Crystal; Space group; Theory; Result
Sn₆PTe₃S₂; C2/m, no. 12; r²SCAN+rVV10; "imaginary part of the interband dielectric function at 0.5 eV 17; imaginary part of the interband dielectric function at 0.75 eV 6.7; imaginary part of the interband dielectric function at 1 eV 8.5; imaginary part of the interband dielectric function at 1.25 eV 23; imaginary part of the interband dielectric function at 1.5 eV 42; imaginary part of the interband dielectric function at 2 eV 50"
Y₃CoSi₃; C2/m, no. 12; r2SCAN; "mean net atomic charge of Y from Bader analysis 1.55 e; mean net atomic charge of Co from Bader analysis -0.65 e; mean net atomic charge of Si from Bader analysis -1.33 e"